First-principles data

Ni3Si [I4/mmm]
functional: GFN1-xTB (tight binding)
remark: doubtful: it relaxed to a cell whose proportions differ from the given one's by over 8%
total-energy difference E − E_Pm-3m: 45.35 meV atom⁻¹

InTi₃ [I4/mmm]
functional: RPA@r2SCAN
total-energy difference E − E_Pm-3m: -22.47 meV atom⁻¹

KTaO₃ (potassium tantalum oxide) [Cmmm]
functional: DFT (r2SCAN)
total-energy difference E − E_Pm-3m: 40.40 meV atom⁻¹

VZn3 [Cmcm]
functional: DFT (LDA)
remark: doubtful: it includes the strain energy of another functional's geometry
total-energy difference E − E_Pm-3m: 125.3 meV atom⁻¹

LuF₃ (lutetium trifluoride) [Pm-3m], initial symmetry R-3c
functional: DFT (LDA)
remark: doubtful: it includes the strain energy of another functional's geometry
total-energy difference E − E_Pm-3m: -0.01 meV atom⁻¹

AuPd₃ [Pmm2]
functional: MACE-MPA-0 (machine-learned potential)
total-energy difference E − E_Pm-3m: 36.99 meV atom⁻¹

Cu₃Pt [P6₃/mmc]
functional: HSEsol
remark: doubtful: it includes the strain energy of another functional's geometry
total-energy difference E − E_Pm-3m: 23.92 meV atom⁻¹

PtPd3 [P-6m2]
functional: LDA (VWN)
remark: doubtful: it includes the strain energy of another functional's geometry
total-energy difference E − E_Pm-3m: 30.09 meV atom⁻¹